Crystal & Space group & System & Method & Remark & Result \\
\hline
3R-NbSe$_{2}$ & - & two-dimensional (2D) nanosheet, 1 layer & DFT-LDA & - & density of states within about 0.2 eV of the Fermi level 0.865 states/eV per atom \\
Al$_{2}$AgCo & - & (110) slab, about 8 Å thick (on the ordered crystal's own axes), with Ru for the outermost Al & DFT (PBEsol) & doubtful & density of states within about 0.2 eV of the Fermi level 0.928 states/eV per atom; spin polarisation near the Fermi level -31.06 % \\
2H-WSe2 & P63/mmc & neutral W vacancy, 24-atom cell, W-rich & PET-OMat-S (machine-learned potential) & doubtful: it includes the strain energy of another functional's geometry & formation energy 4.18 eV \\
FeB-type HfSi & - & (100) surface, 13.7 Å film & rVV10 & - & density of states within about 0.2 eV of the Fermi level 0.556 states/eV per atom \\